First-principles data

Compound  Space group  Method  Remark  Energy of mixing from InSbSeTe2 and AsSbSeTe2 in the Imm2 structure [meV/atom]
InAsSb<sub>2</sub>Se<sub>2</sub>Te<sub>4</sub>  Imm2  LAK  doubtful: it includes the strain energy of another functional's geometry  40.05